Calculated properties

We ran B2GP-PLYP-D3(BJ)//ωB97X-D3(BJ) on the gas-phase dissociative ionization e⁻ + GaMe(nPr) → Ga(nPr)⁺ + CH3 + 2 e⁻ (remark: not checked against measurements) and found that its 0 K thermochemical threshold energy is 8.66 eV.

When *MoO2F → *MoOF + *O over Mo(321) is calculated with rev-vdW-DF2, the d_TS(Mo-O), breaking bond is 2.93 Å, the magnitude of the imaginary frequency at the transition state in the rigid-slab approximation is 199 1/cm, the Bader charge on the adsorbate in the transition state (net) is -1.86 e and the ZPE correction to the forward barrier is -0.03 eV.

We ran ωB97X-D3(BJ) on gaseous WCp(CO)(NO) (name: carbonyl(cyclopentadienyl)(nitrosyl)tungsten) (remark: a ground state's spin is unsure) and found that its shortest centre–ligand W–C bond distance is 1.972 Å, its maximum centre-to-ligand W–C distance is 2.403 Å, its R_W–N is 1.790 Å, its ∠(C–W–Cp_cent) is 120 degrees, its bond angle ∠(C–W–N) is 92 degrees and its angle between the W–Cp centroid vector and the W–N bond is 127 degrees.

When F⁻-mediated splitting of Ga(OH)2(H2O)-NHGa(OH)2(H2O) (GaN model cluster) at its Ga–N bond under aqueous conditions (1 M etchant, 3 more waters treated explicitly, bond from the metal to the incoming group forms first) is calculated with ωB97M-V/SMD//B3LYP-D4 (remark: this method missed its lab check; includes the metal's uptake of water; the metal may hold too few waters; forms with a further bridge, which can be much lower, were left out), the electronic energy of the entrance-channel complex relative to the separated-reactant asymptote is -76.9 kJ/mol, the electronic energy change from the separated reactants to the first transition state (forming the Ga-F bond) is -52.9 kJ/mol, the ΔE_el of the intermediate vs. separated reactants (scissile bond intact, new non-aqua ligand on the metal) is -101.6 kJ/mol, the electronic energy of the second saddle point (Ga-N breaking) relative to the separated-reactant asymptote is -42.6 kJ/mol and the electronic energy of the post-reaction complex with respect to the separated reactants is -104.0 kJ/mol.

When the reaction O-H* + MoO2Cl2 → O-MoO2Cl* + HCl (first ligand exchange) on TiN(111), with a full layer of O in the places of the next N, and H on one O in three (0.93 nm² surface cell) is calculated with RPBE//r²SCAN+rVV10 (remark: r2SCAN+rVV10 missed its lab check on barriers; the path was followed in a higher electronic state), the activation energy from the adsorbed state is 0.93 eV, the ΔE_TS with reactants at infinite separation as reference is 0.90 eV, the reverse reaction barrier measured from an intermediate is 0.59 eV and the ΔE‡_overall, largest rise from any state to a subsequent one, desorption step included is 0.93 eV.

When the aqueous cleavage of the Sn-O bond of Sn(OH)3-OIn(OH)2(H2O) (a cluster model of an oxide of In, Ga, Zn or Sn, such as IGZO or ITO) by HF (1 M etchant, 3 more waters treated explicitly, bond from the metal to the incoming group forms first) is calculated with r²SCAN-D4/SMD//B3LYP-D4 (remark: this method missed its lab check; the change with temperature is unreliable; the metal has fewer neighbors than in many solids, so may react far more easily than its film; the metal may hold too few waters; ωB97M-V's barriers on metals are below measured ones; forms with a further bridge, which can be much lower, were left out), the decadic logarithm of the Eyring–Polanyi rate per bond in s⁻¹ at 80 °C with etchant at 1 mol dm⁻³ is 4.9.

When the reaction Al(CH3CH(CH2)CH3)2(Cp)* → Al(CH3CH(CH2)CH3)2* + (Cp)* on Al-terminated RuAl(100) is calculated with RPBE//rev-vdW-DF2 (remark: no saddle, and the path may rise further), the highest energy on the proposed pathway, relative to the vapour-phase reactant is 0.16 eV.

When the reaction HCl(g) → HCl(surface, split or whole) on rearranged form of amorphous Al2O3 with OH, after adsorbing 5.4 HCl per nm² (1.11 nm² cell) is calculated with RPBE//r²SCAN+rVV10 (remark: not checked against measurements; a rebuilt layer, which a real surface needn't reach; one patch of a glass that a learned potential made), the mean differential reaction energy over the range from zero to this coverage is -0.49 eV and the interval-averaged reaction energy (coverage from 3.6/nm² to the current coverage) is -0.23 eV.

When the gas-phase reaction Co(EtCp)2 + NH3 → Co(EtCp)(NH2) + EtCpH is calculated with PBE0-D3(BJ) (remark: not checked against measurements; a ground state's spin is unsure; the products need a change of spin; the barrier from the reactants' complex may be much higher), the H_TS − ΣH(separated reactants) at 298 K, one step is 121.5 kJ/mol and the entropy change from separated reactants to the transition state of one step (298 K, 1 bar) is -150 J/(mol K).

We ran HSE06 on Y on W's site beside a vacancy of S in free-standing monolayer 2H-WS2 (remark: a charge is only barely stable; such values missed their lab check) and found that its trap level E_t − E_v (+1/0) is 0.04 eV, its trap depth E_c − E_t (+1/0) is 2.32 eV and its vacuum-aligned ε(+1/0) is -6.07 eV.

We ran r2SCAN on an In atom (bonded to 6 O; 3.53 Å from the defect) at an O vacancy (charge 0; the missing O was bonded to 1 In, 1 Ga and 2 Zn; nearest metals Zn at 1.7 Å, Zn at 1.7 Å, Ga at 1.7 Å, In at 2.4 Å and In at 3.4 Å) in amorphous InGaZnO4 (cooled at 270 K/ps) (remark: such values missed their lab check, which had only other elements; a learned potential made the glass; includes a lasting rearrangement of the glass; the sign means little, as η is near 1) and found that its C_Q(¹¹⁵In) is -174 MHz and its electric field gradient asymmetry parameter is 0.94.

We ran PBEsol ΔSCF on r²SCAN geometries on a Ta atom (bonded to 1 O at 2.14 Å, 5 N at 2.20 to 2.40 Å and 2 Ta at 2.74 to 2.76 Å; in the electrode's outer plane) in a stack of monoclinic HfO2(001) film with TaN(001) top and bottom electrodes (remark: atoms' shifts narrowly missed their lab check; one small model of the interface; the stack has a lower, rebuilt form) and found that its ΔBE (Ta 4f, Fermi-referenced solid minus vacuum-referenced TaF5 gas) is -11.22 eV, its Ta 4f BE shift vs. the electrode-interior average is 0.28 eV, its initial-state ΔBE(Ta 4f) vs. mean line in the electrode interior is 0.29 eV and its final-state contribution to the Ta 4f core-level shift relative to the mean line inside the electrode is -0.01 eV.